DFT results

Calculations on silicon diffusion by exchange with a vacancy in iridium oxide [No. 136] (substitutional on the Ir site, paired with an Ir vacancy, chemical potentials limited by the elemental phases or spontaneous vacancy formation, competing compounds neglected) with optB86b-vdW on r2SCAN geometries (remark: the same calculation in r2SCAN missed its lab check; diffusion in real samples may be far faster) yield a diffusion activation energy at the equilibrium vacancy concentration under Ir-rich conditions of 7.08 eV and a diffusion activation energy at the equilibrium vacancy concentration under O-rich conditions of 4.25 eV.
With r2SCAN, we obtain for Pt migration by the vacancy mechanism in RhSi [Pnma] (on Si's site, paired with a vacancy of Si, axes b < a < c, rich limits set by the pure elements or spontaneous vacancies, ignoring other compounds) (remark: this method missed its lab check; an upper bound; diffusion in real samples may be far faster) a diffusion activation energy at the equilibrium vacancy concentration under Rh-rich conditions of 1.53 eV and a diffusion activation energy at the equilibrium vacancy concentration under Si-rich conditions of 3.22 eV.
With optB86b-vdW on r2SCAN geometries, we obtain for cobalt diffusion by exchange with a vacancy in copper dialuminide [No. 140] (Co_Al + V_Al start, lowest-energy pair with Co on the Cu site, rich limits from the elemental phases or spontaneous vacancy formation, competing phases ignored) (remark: the same calculation in r2SCAN missed its lab check; diffusion in real samples may be far faster) a diffusion activation energy at the equilibrium vacancy concentration under Cu-rich conditions of 1.79 eV and a diffusion activation energy at the equilibrium vacancy concentration under Al-rich conditions of 2.03 eV.
With PBEsol on r2SCAN geometries, we obtain for Y migration by the vacancy mechanism in RuSi [Pm-3m] (on Si's site, paired with a vacancy of Si, rich limits set by the pure elements or spontaneous vacancies, ignoring other compounds) (remark: the same calculation in r2SCAN missed its lab check; diffusion in real samples may be far faster) a diffusion activation energy at the equilibrium vacancy concentration under Ru-rich conditions of 2.56 eV and a diffusion activation energy at the equilibrium vacancy concentration under Si-rich conditions of 3.48 eV.
With PBEsol on r2SCAN geometries, we obtain for rhodium diffusion by exchange with a vacancy in molybdenum phosphide [No. 187] (substitutional on the P site, paired with a P vacancy, chemical potentials limited by the elemental phases or spontaneous vacancy formation, competing compounds neglected) (remark: the same calculation in r2SCAN missed its lab check; an upper bound; diffusion in real samples may be far faster) a diffusion activation energy at the equilibrium vacancy concentration under Mo-rich conditions of 3.23 eV and a diffusion activation energy at the equilibrium vacancy concentration under P-rich conditions of 4.75 eV.
With r2SCAN, we obtain for vanadium diffusion by exchange with a vacancy in zirconium [No. 194] (substituting for Zr, as a complex with a vacant Zr site) (remark: this method missed its lab check on differences between solutes) an E_a for diffusion, equilibrium c_v of 2.88 eV and a diffusion activation energy at constant vacancy concentration of 0.59 eV.
Calculations on Rh migration by the vacancy mechanism in ZrB2 [P6/mmm] (on Zr's site, paired with a vacancy of Zr, rich limits set by the pure elements or spontaneous vacancies, ignoring other compounds) with PBEsol on r2SCAN geometries (remark: the same calculation in r2SCAN missed its lab check; may not be converged with the cell's size; diffusion in real samples may be far faster) yield a diffusion activation energy at the equilibrium vacancy concentration under Zr-rich conditions of 10.09 eV and a diffusion activation energy at the equilibrium vacancy concentration under B-rich conditions of 6.85 eV.
Calculations on vanadium diffusion by exchange with a vacancy in AlOs [No. 221] (initial V substitution on the Os sublattice with an Os vacancy, most stable pair places V on an Al site, chemical-potential bounds set by the pure elements or zero vacancy formation energy, no other compounds considered) with PBEsol on r2SCAN geometries (remark: the same calculation in r2SCAN missed its lab check; an upper bound; diffusion in real samples may be far faster) yield a diffusion activation energy at the equilibrium vacancy concentration under Os-rich conditions of 3.79 eV and a diffusion activation energy at the equilibrium vacancy concentration under Al-rich conditions of 3.08 eV.
With PBEsol on r2SCAN geometries, we obtain for cobalt diffusion by exchange with a vacancy in rhodium aluminide [No. 221] (substitutional on the Al site, paired with an Al vacancy, chemical potentials limited by the elemental phases or spontaneous vacancy formation, competing compounds neglected) (remark: the same calculation in r2SCAN missed its lab check; diffusion in real samples may be far faster) a diffusion activation energy at the equilibrium vacancy concentration under Rh-rich conditions of 2.82 eV and a diffusion activation energy at the equilibrium vacancy concentration under Al-rich conditions of 4.75 eV.
Calculations on lanthanum diffusion by exchange with a vacancy in tantalum nitride [No. 189] (substitutional on the Ta site, paired with a Ta vacancy, chemical potentials limited by the elemental phases or spontaneous vacancy formation, competing compounds neglected) with PBEsol on r2SCAN geometries (remark: the same calculation in r2SCAN missed its lab check; may not be converged with the cell's size; a structure wasn't relaxed in its final electronic state; diffusion in real samples may be far faster) yield a diffusion activation energy at the equilibrium vacancy concentration under Ta-rich conditions of 7.84 eV and a diffusion activation energy at the equilibrium vacancy concentration under N-rich conditions of 5.15 eV.
With PBEsol on r2SCAN geometries, we obtain for iridium diffusion by exchange with a vacancy in Al3Ni2 [No. 164] (substitutional on the Ni site, paired with a Ni vacancy, chemical potentials limited by the elemental phases or spontaneous vacancy formation, competing compounds neglected) (remark: the same calculation in r2SCAN missed its lab check; diffusion in real samples may be far faster) a diffusion activation energy at the equilibrium vacancy concentration under Ni-rich conditions of 5.02 eV and a diffusion activation energy at the equilibrium vacancy concentration under Al-rich conditions of 3.46 eV.
With r2SCAN, we obtain for potassium diffusion by exchange with a vacancy in iridium monosilicide [No. 62] (Si sublattice, paired with V_Si, lattice parameters b < a < c, rich limits at the elemental references or the onset of spontaneous vacancy formation, other compounds not considered) (remark: this method missed its lab check; the whole cell distorts, so it may depend on the cell's size; may not be converged with the cell's size; an upper bound; diffusion in real samples may be far faster) a diffusion activation energy at the equilibrium vacancy concentration under Ir-rich conditions of 2.30 eV and a diffusion activation energy at the equilibrium vacancy concentration under Si-rich conditions of 3.76 eV.
Calculations on Fe migration by the vacancy mechanism in Ta [Im-3m] (on Ta's site, paired with a vacancy of Ta) with PBEsol on r2SCAN geometries (remark: the same calculation in r2SCAN missed its lab check on differences between solutes) yield an E_a for diffusion, equilibrium c_v of 4.55 eV and a diffusion activation energy at constant vacancy concentration of 1.27 eV.
With PBEsol on r2SCAN geometries, we obtain for Fe migration by the vacancy mechanism in HfC [Fm-3m] (on C's site, paired with a vacancy of C, rich limits set by the pure elements or spontaneous vacancies, ignoring other compounds) (remark: the same calculation in r2SCAN missed its lab check; diffusion in real samples may be far faster) a diffusion activation energy at the equilibrium vacancy concentration under Hf-rich conditions of 1.97 eV and a diffusion activation energy at the equilibrium vacancy concentration under C-rich conditions of 3.18 eV.
Calculations on copper diffusion by exchange with a vacancy in silver [No. 225] (substituting for Ag, as a complex with a vacant Ag site) with RPBE on r2SCAN geometries (remark: the same calculation in r2SCAN missed its lab check on differences between solutes) yield an E_a for diffusion, equilibrium c_v of 1.18 eV and a diffusion activation energy at constant vacancy concentration of 0.55 eV.
With PBEsol on r2SCAN geometries, we obtain for Pd migration by the vacancy mechanism in Ti2N [P42/mnm] (on Ti's site, paired with a vacancy of Ti, rich limits set by the pure elements or spontaneous vacancies, ignoring other compounds) (remark: the same calculation in r2SCAN missed its lab check; diffusion in real samples may be far faster) a diffusion activation energy at the equilibrium vacancy concentration under Ti-rich conditions of 5.86 eV and a diffusion activation energy at the equilibrium vacancy concentration under N-rich conditions of 3.65 eV.
Calculations on Bi migration by the vacancy mechanism in NbC [Fm-3m] (on Nb's site, paired with a vacancy of Nb, rich limits set by the pure elements or spontaneous vacancies, ignoring other compounds) with optB86b-vdW on r2SCAN geometries (remark: the same calculation in r2SCAN missed its lab check; an upper bound; diffusion in real samples may be far faster) yield a diffusion activation energy at the equilibrium vacancy concentration under Nb-rich conditions of 6.90 eV and a diffusion activation energy at the equilibrium vacancy concentration under C-rich conditions of 6.78 eV.
Calculations on bismuth diffusion by exchange with a vacancy in Al3Ru2 [No. 139] (Bi_Ru + V_Ru start, lowest-energy pair with Bi on the Al site, rich limits from the elemental phases or spontaneous vacancy formation, competing phases ignored) with RPBE on r2SCAN geometries (remark: the same calculation in r2SCAN missed its lab check; an upper bound; diffusion in real samples may be far faster) yield a diffusion activation energy at the equilibrium vacancy concentration under Ru-rich conditions of 4.91 eV and a diffusion activation energy at the equilibrium vacancy concentration under Al-rich conditions of 3.23 eV.
With optB86b-vdW on r2SCAN geometries, we obtain for Sn migration by the vacancy mechanism in W2C [P-31m] (on W's site, paired with a vacancy of W, rich limits set by the pure elements or spontaneous vacancies, ignoring other compounds) (remark: the same calculation in r2SCAN missed its lab check; diffusion in real samples may be far faster) a diffusion activation energy at the equilibrium vacancy concentration under W-rich conditions of 3.99 eV and a diffusion activation energy at the equilibrium vacancy concentration under C-rich conditions of 3.91 eV.
Calculations on Pt migration by the vacancy mechanism in MoC [P-6m2] (on C's site, paired with a vacancy of C, rich limits set by the pure elements or spontaneous vacancies, ignoring other compounds) with PBEsol on r2SCAN geometries (remark: the same calculation in r2SCAN missed its lab check; an upper bound; diffusion in real samples may be far faster) yield a diffusion activation energy at the equilibrium vacancy concentration under Mo-rich conditions of 3.79 eV and a diffusion activation energy at the equilibrium vacancy concentration under C-rich conditions of 4.24 eV.
Calculations on osmium diffusion by exchange with a vacancy in hafnium nitride [No. 225] (substitutional on the Hf site, paired with a Hf vacancy, chemical potentials limited by the elemental phases or spontaneous vacancy formation, competing compounds neglected) with PBEsol on r2SCAN geometries (remark: the same calculation in r2SCAN missed its lab check; diffusion in real samples may be far faster) yield a diffusion activation energy at the equilibrium vacancy concentration under Hf-rich conditions of 4.55 eV and a diffusion activation energy at the equilibrium vacancy concentration under N-rich conditions of 2.65 eV.
With PBEsol on r2SCAN geometries, we obtain for beryllium diffusion by exchange with a vacancy in cobalt disilicide [No. 225] (substitutional on the Si site, paired with a Si vacancy, chemical potentials limited by the elemental phases or spontaneous vacancy formation, competing compounds neglected) (remark: the same calculation in r2SCAN missed its lab check; an upper bound; diffusion in real samples may be far faster) a diffusion activation energy at the equilibrium vacancy concentration under Co-rich conditions of 3.20 eV and a diffusion activation energy at the equilibrium vacancy concentration under Si-rich conditions of 4.07 eV.
With RPBE on r2SCAN geometries, we obtain for Be migration by the vacancy mechanism in VN [P-6m2] (on N's site, paired with a vacancy of N, rich limits set by the pure elements or spontaneous vacancies, ignoring other compounds) (remark: the same calculation in r2SCAN missed its lab check; a structure wasn't relaxed in its final electronic state; diffusion in real samples may be far faster) a diffusion activation energy at the equilibrium vacancy concentration under V-rich conditions of 2.86 eV and a diffusion activation energy at the equilibrium vacancy concentration under N-rich conditions of 4.80 eV.
With RPBE on r2SCAN geometries, we obtain for zirconium diffusion by exchange with a vacancy in Nb4N3 [No. 139] (substitutional on the Nb site, paired with a Nb vacancy, chemical potentials limited by the elemental phases or spontaneous vacancy formation, competing compounds neglected) (remark: the same calculation in r2SCAN missed its lab check; diffusion in real samples may be far faster) a diffusion activation energy at the equilibrium vacancy concentration under Nb-rich conditions of 5.08 eV and a diffusion activation energy at the equilibrium vacancy concentration under N-rich conditions of 3.71 eV.